NiSiAs (F-43m) by LAK => density of states N(E) averaged over approximately EF ± 0.4 eV 0.503 states/eV per atom
Nb3CN2 (P-6m2) by RPBE => density of states N(E) averaged over approximately EF ± 0.4 eV 0.390 states/eV per atom
MoSi5C6 (Cm), substitutional P impurity at the C site (P_C) (site 6 of 6), substituted fraction x = 1/18 by AM05 => density of states N(E) averaged over approximately EF ± 0.4 eV 0.155 states/eV per atom
PdCo5 (P-6m2) by DFT (r2SCAN) => density of states N(E) averaged over approximately EF ± 0.4 eV 0.828 states/eV per atom, spin polarization near the Fermi level -67.21 %, max. atomic spin moment ms 1.934 μB
MoN (P63/mmc) by DFT (LDA) => density of states N(E) averaged over approximately EF ± 0.4 eV 0.446 states/eV per atom
SnSi3Ge4 (P3m1) by DFT (r2SCAN) => density of states N(E) averaged over approximately EF ± 0.4 eV 0.077 states/eV per atom
A15 PbNb3 (Pm-3n), substitutional Bi impurity at the Pb site (Bi_Pb), substituted fraction x = 1/8 by DFT (PBEsol) (remark: doubtful) => density of states N(E) averaged over approximately EF ± 0.4 eV 1.011 states/eV per atom
AlGaNAs (Pmc21) by PW91 => density of states N(E) averaged over approximately EF ± 0.4 eV 0.031 states/eV per atom
NiRu5Ti4 (P4/mmm), substitutional Fe impurity at the Ru site (Fe_Ru) (next to 4 Ni, 6 Ru and 4 Ti), doped with 20% iron by DFT (PBEsol) => density of states N(E) averaged over approximately EF ± 0.4 eV 0.639 states/eV per atom, spin polarization near the Fermi level -30.82 %, net magnetic moment of the simulation cell (spin only) 2.669 μB, max. atomic spin moment ms 2.177 μB
ZrNbCN (P4/mmm), neutral vacant N site (Va_N), 32-site supercell by DFT (PBEsol) => density of states N(E) averaged over approximately EF ± 0.4 eV 0.373 states/eV per atom
Co6TiSi2Ge4 (P-6m2) by LDA (VWN) => density of states N(E) averaged over approximately EF ± 0.4 eV 0.735 states/eV per atom
Ni3Co3Fe2 (Pmmm) by DFT (PBE) (remark: doubtful: the average over energy may be far from the value at the Fermi level itself, and can even change the other way) => density of states N(E) averaged over approximately EF ± 0.4 eV 0.886 states/eV per atom
Os2Sc (P63/mmc) by WC => density of states N(E) averaged over approximately EF ± 0.4 eV 0.907 states/eV per atom
InAl3Sb3N (R3m) by DFT (PBE) => density of states N(E) averaged over approximately EF ± 0.4 eV 0.318 states/eV per atom, mixing enthalpy with respect to P-43m In4Sb3N and P-43m Al4Sb3N -8.344 meV per atom
MoTaSe2Te2 (P3m1), substitutional Bi impurity at the Te site (Bi_Te) (next to 3 Mo), 25% Bi-doped, under +1.2% (0001) epitaxial strain by DFT (PBE) (remark: doubtful) => density of states N(E) averaged over approximately EF ± 0.4 eV 0.594 states/eV per atom
TaNbSe2Te2 (P-6m2), In substituting for Nb, 25% In by PBE+D3(BJ) => density of states N(E) averaged over approximately EF ± 0.4 eV 0.693 states/eV per atom
WMo (Cmmm) by DFT (PBE) => density of states N(E) averaged over approximately EF ± 0.4 eV 0.570 states/eV per atom
NiCoHfSi2 (C2/m), neutral vacant Ni site (Va_Ni), 30-site supercell by DFT (r2SCAN) => density of states N(E) averaged over approximately EF ± 0.4 eV 0.544 states/eV per atom
MoWTe4 (P21/m), neutral interstitial H (H_i), 24-site supercell by r²SCAN+D3(BJ) => density of states N(E) averaged over approximately EF ± 0.4 eV 0.298 states/eV per atom
W3Mo2 (Fmmm) by DFT (r2SCAN) => density of states N(E) averaged over approximately EF ± 0.4 eV 0.512 states/eV per atom
VTa3 (P2/m), -0.8% in-plane biaxial strain, (001)-oriented (pseudocubic {211}) by DFT (PBEsol) => density of states N(E) averaged over approximately EF ± 0.4 eV 1.383 states/eV per atom
PtCu2Al6 (P-3m1) by revTPSS => density of states N(E) averaged over approximately EF ± 0.4 eV 0.299 states/eV per atom
InSbTe3 (P-1) by DFT (r2SCAN) => density of states N(E) averaged over approximately EF ± 0.4 eV 0.350 states/eV per atom
V2AlC MAX phase (P63/mmc) by PBE+rVV10L => density of states N(E) averaged over approximately EF ± 0.4 eV 0.556 states/eV per atom
Nb3Ba2KO9 (P-3m1) by DFT (PBE) => density of states N(E) averaged over approximately EF ± 0.4 eV 0.201 states/eV per atom
Sn7Si (P-43m) by r²SCAN+rVV10 => density of states N(E) averaged over approximately EF ± 0.4 eV 0.051 states/eV per atom
Sn3HfSe8 (P2/m) by PBE+D3(BJ) => density of states N(E) averaged over approximately EF ± 0.4 eV 0.147 states/eV per atom
bcc sodium by PW91 => density of states N(E) averaged over approximately EF ± 0.4 eV 0.469 states/eV per atom
CoRuAl2 (Fm-3m), neutral Ru vacancy, 32-atom cell by WC (remark: doubtful) => density of states N(E) averaged over approximately EF ± 0.4 eV 0.548 states/eV per atom
LiC6 (P6/mmm), ε_biaxial = -3%, strain plane (0001) by DFT (PBEsol) => density of states N(E) averaged over approximately EF ± 0.4 eV 0.161 states/eV per atom
SnIn3Au2 (R3m), substitutional Bi impurity at the Sn site (Bi_Sn), substituted fraction x = 1/4 by DFT (PBEsol) => density of states N(E) averaged over approximately EF ± 0.4 eV 0.355 states/eV per atom
NiO (nickel oxide) (Fm-3m) by DFT (PBEsol) (remark: not the ground state) => density of states N(E) averaged over approximately EF ± 0.4 eV 0.939 states/eV per atom